First-principles data

At the DFT (r2SCAN) level, Sr6CuAg2 (C2/m) shows a field gradient Vzz (Cu) of 0.83 ×10²¹ V/m², a field gradient's asymmetry (Cu) of 0.34, a quadrupole coupling size (Cu) of 4.40 MHz, a highest NQR line (Cu) of 2.24 MHz, a field gradient Vzz (Ag) of -2.92 ×10²¹ V/m² and a field gradient's asymmetry (Ag) of 0.69.

At the DFT (r2SCAN) level, Sr2Pd5Si4 (Cmce) shows a field gradient Vzz (Sr) of 5.96 ×10²¹ V/m², a field gradient's asymmetry (Sr) of 0.86, a quadrupole coupling size (Sr) of 44.0 MHz, a highest NQR line (Sr) of 6.87 MHz, a field gradient Vzz (Si) of 3.32 ×10²¹ V/m² and a field gradient's asymmetry (Si) of 0.40.